DFT-r2SCAN predicts that Nb6TaV (space group Cmmm) has a magnetic moment of 0.00 μ_B/atom.